Simulation summary

crystal	space group	method	result
Tl3In3TeS2	P31m	r2SCAN+rVV10	frequency of the softest optical mode at the Brillouin-zone center 32 cm-1; maximum zone-center phonon frequency with LO-TO splitting 243 cm-1
TlCrGeS4	P2/m	r²SCAN	conduction-band density of states effective mass 1.96 mₑ; m*e along the lightest axis 0.72 mₑ; largest principal value of the conduction-band effective mass tensor 27.08 mₑ; energy separation to the next conduction band at the CBM 0.53 eV; hole DOS mass 1.51 mₑ; smallest principal effective mass of holes 0.29 mₑ
aluminum oxybromide (AlOBr)	Pmmn	r²SCAN	volumetric mass density 3.99 g cm⁻³; formation energy ΔEcp relative to the most competing phases 49 meV/atom; cohesive energy per atom 4.93 eV per atom
K2P2O5	P-1	r²SCAN	volumetric mass density 2.39 g cm⁻³; formation energy ΔEcp relative to the most competing phases 58 meV/atom; cohesive energy per atom 4.81 eV per atom
Mn2ON	P4/mmm	r²SCAN	magnetization M 0.00 μB/atom
barium tetraborate (BaB4O7)	P2/c	r²SCAN	ΔHf -2.73 eV per atom
Cs2TlScCl6	Fm-3m	r²SCAN	mean atomic volume 33.8 Å^3/atom
La2AgSBr5	Cm	DD-r2SCANH with spin-orbit coupling	calculated band gap Eg 3.95 eV
CsLuO2	Ima2	r²SCAN	calculated band gap Eg 3.60 eV
RaPd2P2	P4/mmm	PBEsol	logarithmic average phonon frequency ω_log 14.0 meV; product λ⟨ω²⟩ of EPC constant and mean square phonon frequency 144 meV²
KLi2AlF6	Imm2	r2SCAN+rVV10	ΔHf -3.47 eV per atom
NaCa3Ag2O6	Cm	r2SCAN+rVV10	volumetric mass density 4.75 g cm⁻³; formation energy ΔEcp relative to the most competing phases 58 meV/atom; cohesive energy per atom 4.51 eV per atom; total DOS at the Fermi energy 0.09 per eV per atom